{"formula": "MgSrNF", "sg": "#160", "xc": "DFT-r2SCAN", "electron effective mass [m0]": 0.38}
{"formula": "Pb2HgSn3S6", "sg": "#12", "xc": "HSEsol", "electron effective mass [m0]": 0.16}
{"formula": "K2CaSnO4", "sg": "P2/m", "xc": "DFT-PBEsol", "electron effective mass [m0]": 0.34}
{"formula": "In3Ga2AlP6", "sg": "#21", "xc": "DFT-r2SCAN", "electron effective mass [m0]": 0.14}
{"formula": "magnesium molybdate", "sg": "#14", "xc": "BEEF-vdW", "electron effective mass [m0]": 3.50}
{"formula": "Hf2ZrTiS4Se4", "sg": "#12", "xc": "MS1", "electron effective mass [m0]": 0.49}
{"formula": "MgCd3S2Se2", "sg": "Pm", "xc": "DFT-HSE06", "electron effective mass [m0]": 0.17}
{"formula": "LaLuO3", "sg": "P-6m2", "xc": "DFT-r2SCAN", "electron effective mass [m0]": 0.53}
{"formula": "aluminum niobate", "sg": "#119", "case": "started as I-4m2", "xc": "AM05", "remark": "doubtful", "electron effective mass [m0]": 0.53}
{"formula": "K3Tl2InI6", "sg": "#8", "xc": "BEEF-vdW", "electron effective mass [m0]": 0.39}
{"formula": "Cu3PSSe3", "sg": "Cm", "xc": "DFT-r2SCAN", "electron effective mass [m0]": 0.37}
{"formula": "Pb3Ga3Ge2SbO14", "sg": "P321", "xc": "DFT-PBEsol", "electron effective mass [m0]": 0.51}
{"formula": "Tl3Ga3SeS2Te3", "sg": "#1", "xc": "r²SCAN+D3(BJ)", "electron effective mass [m0]": 0.24}
{"formula": "Rb3RhF6", "sg": "#148", "xc": "DFT-r2SCAN", "electron effective mass [m0]": 3.03}
{"formula": "Rb2TeSOF4", "sg": "Cm", "xc": "r²SCAN+D4", "electron effective mass [m0]": 0.95}
{"formula": "Mg3CdSTe3", "sg": "#160", "xc": "PBEsol+D3(BJ)", "electron effective mass [m0]": 0.17}
{"formula": "CdHfN2", "sg": "R-3m", "xc": "SOGGA", "electron effective mass [m0]": 0.39}
{"formula": "Rb4KAgTe2H2", "sg": "#139", "xc": "vdW-DF2", "electron effective mass [m0]": 0.32}
{"formula": "CsLi2Au3Br6", "sg": "#12", "xc": "DFT-r2SCAN", "electron effective mass [m0]": 0.36}
{"formula": "Sc2InAl2N5", "sg": "R3m", "xc": "SOGGA", "electron effective mass [m0]": 0.44}
{"formula": "ordered Ga0.5Al0.5Sb", "sg": "#31", "xc": "DFT-PBEsol", "electron effective mass [m0]": 0.14}
{"formula": "Lu3NbO7", "sg": "#63", "xc": "DFT-PBEsol", "remark": "doubtful", "electron effective mass [m0]": 2.34}
{"formula": "Sr2AuP", "sg": "#225", "xc": "DFT-PBEsol", "electron effective mass [m0]": 0.13}
{"formula": "Mg2SCl2", "sg": "#166", "xc": "LMBJ", "electron effective mass [m0]": 0.60}
{"formula": "Ga2Al2TeSe5", "sg": "#8", "xc": "r²SCAN+D3(BJ)", "electron effective mass [m0]": 0.40}
{"formula": "Sc2Se2Te", "sg": "#71", "xc": "DFT-PBEsol", "remark": "doubtful", "electron effective mass [m0]": 0.41}
{"formula": "ordered ZnSe0.5Te0.5", "sg": "#31", "xc": "DFT (LDA)", "electron effective mass [m0]": 0.07}
{"formula": "ordered AuBr0.25Cl0.75", "sg": "#38", "xc": "DFT-PBEsol", "electron effective mass [m0]": 0.22}
{"formula": "potassium tellurate", "sg": "#121", "xc": "SCAN+rVV10", "electron effective mass [m0]": 0.76}
{"formula": "NaLaTe2", "sg": "#164", "xc": "DFT-PBEsol", "electron effective mass [m0]": 0.73}
{"formula": "Cs2KH6N3", "sg": "#8", "xc": "DFT (LDA)", "electron effective mass [m0]": 0.40}
{"formula": "GaAl6Sb7", "sg": "R3m", "xc": "DFT-HSE06", "electron effective mass [m0]": 0.11}